Simulation summary

crystal & symmetry & functional & result \\
\hline
triclinic Li$_{3}$Mo$_{6}$NaSe$_{8}$ & #1 & r2SCAN & net moment 0.00 μB per atom \\
trigonal CaCdMgP$_{2}$ & #156 & r2SCAN & binding energy of a hydrogen-like donor 39.9 meV; orbital radius of a hydrogen-like donor 10.7 Å; static permittivity that screens a point charge 15.6 \\